Simulation summary

crystal & symmetry & system & functional & remark & surface energy per unit area [J/m²] \\
\hline
Fe$_{5}$Co$_{3}$ intermetallic & I4/mmm, #139 & (100) slab, 4.0 Å thick film & MEAM (force field) & - & 2.31 \\
titanium tantalum niobium carbide TiTa$_{2}$NbC$_{4}$ & P4/mmm, #123 & (110) slab, 8.8 Å thick film & r2SCAN meta-GGA & - & 1.59 \\
(010)-oriented ScSbTe surface & Pnma, #62 & 6.1 Å thick film & optPBE-vdW & - & 0.79 \\
MgZn2S2Te & Imm2 & (100) surface, 8.0 Å film & DFT (PBEsol) & - & 0.35 \\
IrRh$_{2}$Pt intermetallic & R-3m, #166 & (11-20) slab, 8.1 Å thick film & SevenNet-0 (machine-learned potential) & - & 2.08 \\
CuGaSTe & Cc & (010) surface, 12.0 Å film & HSE06 hybrid DFT & - & 0.35 \\
Ti$_{2}$Fe intermetallic & I4/mmm, #139 & (110) slab, 6.3 Å thick film & DFT-LDA & doubtful: it includes the strain energy of another functional's geometry & 2.29 \\
(11-20)-oriented Sc$_{3}$Sb$_{2}$S surface & P-3m1, #164 & 5.9 Å thick film & DFT-LDA & doubtful: it includes the strain energy of another functional's geometry & 1.28 \\
TiNbMoAl intermetallic & P4mm, #99 & (110) slab, 6.9 Å thick film & r2SCAN+D3(BJ)-ATM+SOC & - & 2.56 \\
rubidium barium tin selenide Rb$_{2}$BaSn$_{2}$Se$_{4}$ & C2/m, #12 & (100) slab, 8.1 Å thick film & WC & doubtful: it includes the strain energy of another functional's geometry & 0.20 \\
(11-20)-oriented beta-USi$_{2}$ surface & P6/mmm, #191 & 8.0 Å thick film & SevenNet-0 (machine-learned potential) & - & 1.17 \\
SrPdAgAs2 & P4/nmm & (100) surface, 6.6 Å film & r2SCAN+D3(BJ)-ATM & - & 1.05 \\
(11-20)-oriented hexagonal perovskite BaNiO3 surface & - & 5.6 Å thick film & optB88-vdW & doubtful: it includes the strain energy of another functional's geometry & 1.19 \\
(110)-oriented Ti$_{2}$NbCN$_{2}$ surface & I4/mmm, #139 & 8.6 Å thick film & r2SCAN-L & doubtful: it includes the strain energy of another functional's geometry & 1.41 \\
Ta3Nb8 & C2/m & (001) surface, 6.2 Å film & SOGGA & doubtful: it includes the strain energy of another functional's geometry & 2.93 \\
LaNi4In6 & I-42m & (001) surface, 14.2 Å film & HSE06 hybrid DFT & doubtful: it includes the strain energy of another functional's geometry & 1.37 \\